{"compound": "HfSn₃O₈", "space_group": "P2", "system": "at 6 GPa", "method": "mBJ", "remark": "doubtful", "harmonic mean of the directional hole effective masses [m0]": 2.815}
{"compound": "Ge₂ZrSnO₆", "space_group": "Pm", "method": "r2SCAN", "harmonic mean of the directional hole effective masses [m0]": 1.185}